{"formula": "LaLuO3", "sg": "P3m1", "xc": "SevenNet-l3i5 (machine-learned potential)", "remark": "without LO-TO splitting", "ω_max(Γ) [1/cm]": 509}